{"formula": "YTeF", "sg": "Cmcm", "case": "(010) surface", "xc": "r2SCAN", "surface energy [J/m2]": 0.38}
{"formula": "antifluorite dimagnesium carbide", "case": "arsenic at an interstitial site (As_{i})", "xc": "the study of a defect (r²SCAN, against HSE06's band edges)", "defect's formation energy in mid-gap, under the growth that favours it [eV]": 5.61, "interstitial's formation energy in mid-gap, from its element [eV]": 3.63}
{"formula": "1T-HfS2", "sg": "P-3m1", "xc": "r²SCAN+D4", "exfoliation energy [meV/Å²]": 13.4, "exfoliation energy without the dispersion term [meV/Å²]": 3.91}
{"formula": "tetragonal ordered Mg0.2Hg0.4Cd0.4Te", "sg": "I-4m2", "xc": "HSE06+D3", "net magnetic moment [μB/atom]": 0.00}
{"formula": "tetragonal Ge1 Hf3 O8", "sg": "I-42m", "xc": "HSE06", "complexity factor of the electrons in HSE06": 4.1, "electron mass in HSE06, in the lightest direction [mₑ]": 1.26, "electron mass in HSE06, in the heaviest direction [mₑ]": 1.81, "least vertical distance from the electrons' band to the next, near its edge, in HSE06 [eV]": 0.01, "assured complexity factor of the electrons in HSE06": 2, "assured density-of-states mass of the electrons in HSE06 [mₑ]": 2.10}
{"formula": "triclinic As1 S1 Si1", "sg": "P-1", "case": "(0 0 1) slab", "xc": "r²SCAN+rVV10", "surface energy [J/m2]": 0.14}
{"formula": "orthorhombic neodymium orthoborate", "sg": "Pnma", "xc": "DD-r²SCANH", "remark": "4f levels left out", "calculated band gap [eV]": 7.79}
{"formula": "monoclinic ordered Mg0.6Hg0.4Se", "sg": "C2", "case": "(0 0 1) slab", "xc": "r²SCAN+rVV10", "surface energy [J/m2]": 0.57}